hydroxylated (101) surface of α-cristobalite SiO2, 4.9 OH nm⁻², all single silanols, reaction O-H* + Hf(NEtMe)4 → O-Hf(NEtMe)3* + HNEtMe (first ligand exchange), 1.63 nm² cell
functional: ωB97M-V//r²SCAN+rVV10
remark: r2SCAN+rVV10 missed its lab check on barriers; a barrierless path may exist; a lower path may exist
ΔE‡ (from the adsorbed state): 0.04 eV
saddle-point energy relative to the separated reactants: -1.12 eV